According to PBE+U, Na<sub>2</sub>LiCrF<sub>6</sub> (Fm-3m) has a computed band gap on the k-point mesh, which may exceed the true gap (0 if below 0.1 eV) of 4.21 eV. According to DFT (r2SCAN), K<sub>6</sub>TiCr<sub>2</sub>F<sub>18</sub> (P321) has a computed band gap on the k-point mesh, which may exceed the true gap (0 if below 0.1 eV) of 0.77 eV. According to PBE+U, NdHoNi<sub>2</sub>O<sub>6</sub> (P4/mmm) (remark: 4f levels left out) has a computed band gap on the k-point mesh, which may exceed the true gap (0 if below 0.1 eV) of 0.00 eV. At the PBE+U level, Sb<sub>2</sub>V<sub>2</sub>O<sub>7</sub> (Imma) shows a computed band gap on the k-point mesh, which may exceed the true gap (0 if below 0.1 eV) of 0.28 eV. At the PBE+U level, Gd4NiGa (F-43m) shows a computed band gap on the k-point mesh, which may exceed the true gap (0 if below 0.1 eV) of 0.00 eV. According to DFT (PBE), LaMnAl4 (Pmma) has a computed band gap on the k-point mesh, which may exceed the true gap (0 if below 0.1 eV) of 0.00 eV. At the PBE+U level, V<sub>4</sub>Cr<sub>3</sub>AgO<sub>12</sub> (P1) shows a computed band gap on the k-point mesh, which may exceed the true gap (0 if below 0.1 eV) of 0.62 eV. According to DFT (r2SCAN), MgFeMo<sub>2</sub>O<sub>8</sub> (C2/m) has a computed band gap on the k-point mesh, which may exceed the true gap (0 if below 0.1 eV) of 0.76 eV.